Computed values

At the BEEF-vdW on rev-vdW-DF2 geometries level, an ordered monolayer of the carboxylic acid C7H6O2 (R-COOH → RCOO* + ½ H2, R = phenyl) on bare Rh(111) substrate (molecules packed at 4.02 per nm², 2 to a cell) (remark: this kind of calculation missed its lab check; such changes were mostly too negative) shows a work-function modification Δϕ due to the coating of -1.48 eV.

According to DD-PBE0 on HSE06 geometries, a Cu atom occupying a La lattice site in hexagonal La2O3 (charge +1, spin 1/2, about C1 symmetry, nucleus: La with 7 O at 2.34 to 2.82 Å, 2.73 Å from the atom with the most spin) (remark: a lower, rearranged state exists; the isotropic part lacks core polarization) has an isotropic HFCC for lanthanum-139 of -11.4 MHz and a ¹³⁹La dipolar hyperfine term A_dip (A∥ = A_iso + 2A_dip) of -1.20 MHz.

At the HSE level, an Y atom occupying an Al lattice site complexed with a Hf atom occupying an Al lattice site in wurtzite AlN in P6_3mc (charge -1, spin 1, about Cs symmetry, nucleus: Al with 4 N at 1.82 to 1.90 Å, 5.47 Å from the atom with the most spin, mean of 2 alike) (remark: the isotropic part lacks core polarization) shows a ²⁷Al isotropic hyperfine coupling constant of 14.1 MHz and a ²⁷Al anisotropic hyperfine constant b (A∥ = a + 2b) of 0.69 MHz.

According to rev-vdW-DF2, SiHCl3 adsorbed on bare Pt(111) (coverage 0.94 per nm², reacted: split into SiCl3 (on Pt) and H (on Pt), 1 Si-H bond opened) (remark: the same calculation in r2SCAN+rVV10 missed its lab check; other products may be lower) has an energy of reactive adsorption from the gas phase, negative for exothermic adsorption of -2.06 eV.

At the HSE06-D3(BJ)//r2SCAN+rVV10 level, the reaction Zr* + 4 F* + 2 NMe3(g) → Zr vacancy + ZrF4(NMe3)2(g) at a top Zr atom (originally bonded to 6 F; already out on the surface, 6.4 Å from its lattice site) on fluorinated monoclinic ZrO2(-111), with 18.0 F per nm² (in a rebuilt form of the surface, 1.33 nm² cell) (remark: not checked against measurements; the surface has many rebuilt forms, and lower ones may exist; the surface is metastable, as it has a lower form) shows an overall reaction energy, normalised to the number of atoms removed of 0.50 eV.

At the r2SCAN molecular dynamics level, the recoil ejection of S from the surface of monolayer of MoS2, then modified (added O: 5.7 per nm²) (kick along the outward normal to the S atom, which has 2 S-Mo and 1 S-S bonds to the surface and lies 4.55 Å below the highest atom, 1.40 nm² cell at 0 K, one trajectory after a recoil of 6.802 eV) shows a vertical rise Δz of S at 8.56 fs of 0.53 Å, a vertical rise Δz of S at 18.58 fs of 1.06 Å, a vertical rise Δz of S at 28.56 fs of 1.50 Å, a vertical rise Δz of S at 42.61 fs of 2.03 Å, a vertical rise Δz of S at 58.8 fs of 2.54 Å and a vertical rise Δz of S at 76.29 fs of 3.02 Å.

At the r²SCAN level, B on Si's site next to La on Hf's site in HfSiO4 in I41/amd (charge 0) (remark: such values missed their lab check, which had only other elements) shows a Hf 4f binding energy shift relative to defect-free bulk in the initial-state approximation (single atom 3.9 Å from the defect centre) of -0.24 eV and a Hf 4f binding energy shift relative to defect-free bulk in the initial-state approximation (single atom 5.1 Å from the defect centre) of 0.44 eV.

At the r2SCAN+rVV10 level, Pca21-phase ZrO2 with scandium on 6.25% of its cation sites, 1.56% of its O sites vacant to compensate and a further 3.12% vacant without compensation (σ = 0, Zr30Sc2O61 SQS (one configuration), homogeneous P reversal through P4_2/nmc) (remark: this method missed its lab check; probably an upper bound; real films switch at far lower fields) shows an intrinsic coercive field for forward switching, from the steepest slope of the energy path of 7.2 MV/cm and a homogeneous-switching coercive field from the path's steepest slope, backward of 6.9 MV/cm.